When Pd₅Al (Pmmn, No. 59) is calculated with hybrid DFT (HSE06), the ΔH_f is -0.6 eV/atom.
When NbMo₆ (R3̄m, No. 166) (biaxial ε_∥ = +2.4%, (0001) plane) is calculated with DFT-PBEsol, the DOS near E_F (about ±0.2 eV) is 0.543 states/eV per atom, the E(ε) − E(0) is 21.08 meV atom⁻¹ and the ⟨σ_∥⟩ (tension positive) is 9.194 GPa.